Computed values

1. orthorhombic Rb2CuAlP2 (Ibam): HSE theoretical band gap 1.6 eV